Computed values

La₃Co₂Ge₄ (space group #12), bismuth substituting for germanium (Bi_Ge) (3-fold site), 1 in 12; r²SCAN+SOC (remark: doubtful: it includes the strain energy of another functional's geometry); substitution energy: 0.88 eV
ordered Zr₂.₅Ti₀.₅Zn₂(1 1 0) surface (space group #123), 6.9 Å film; HSE06; density of states within about 0.2 eV of the Fermi level: 0.789 states/eV per atom
RuIr5 (space group Cmmm), (100) surface, 7.6 Å film; r²SCAN+SOC (remark: doubtful: it includes the strain energy of another functional's geometry); surface energy: 3.22 J/m2
Al₂C (space group #194); vdW-DF-C09; energy of formation: -0.03 eV/atom